We ran DFT (r2SCAN) on AlFeRhZr [F-43m, No. 216] (at T = 600 K) and found that its third-order anharmonic force in classically sampled thermal configurations as a percent of the harmonic force is 15, its % of heat-carrying phonon scattering from 4ph processes is 8 and its wave-like tunneling share of κL in percent is 1. We ran DFT (r2SCAN) on Ag2CdO4 [I41/amd, No. 141] (at T = 600 K) and found that its third-order anharmonic force in classically sampled thermal configurations as a percent of the harmonic force is 26, its % of heat-carrying phonon scattering from 4ph processes is 16 and its wave-like tunneling share of κL in percent is 11.